First-principles data

Q: What does transition-state theory on optB88-vdW//r2SCAN+rVV10 (no better than guessing on published processes) give for the initial uptake of tricarbonyl(cycloheptatriene)molybdenum after the inhibitor acetylacetone (enol) (100 Pa; a full layer wherever it stays) on clean Mo(110) vs. amorphous SiO2 with 4.1 OH/nm² (precursor at 10 Pa) (remark: r2SCAN+rVV10 missed its lab check on sticking probabilities; first steps on ideal surfaces, not a film's selectivity; one patch of a glass that a learned potential made; the limits are for a further step that takes 1 s or no time; the slab has a lower form; this approach missed its lab check on selectivity; uptake on Mo(110) may be too high; uptake on SiO2 may be too low)?
A: The lower bound on the base-10 logarithm of the uptake rate on Mo(110) relative to SiO2 at 150 °C is -23.5, the lower bound on the base-10 logarithm of the uptake rate on Mo(110) relative to SiO2 at 250 °C is -17.8, the lower bound on the base-10 logarithm of the uptake rate on Mo(110) relative to SiO2 at 350 °C is -15.4, the upper bound on log10 of the uptake-rate ratio, Mo(110) to SiO2, at 150 °C is -19.8, the upper bound on log10 of the uptake-rate ratio, Mo(110) to SiO2, at 250 °C is -14.1 and the upper bound on log10 of the uptake-rate ratio, Mo(110) to SiO2, at 350 °C is -10.3.